Task: estimate the DFT (r2SCAN) result for the (111) surface of ScIrS3 (space group Pnma).
Answer: surface formation energy 0.83 J m⁻²

Task: estimate the vdW-DF-cx result for IrTe4 (space group P2/m, monoclinic).
Answer: calculated energy gap 0.00 eV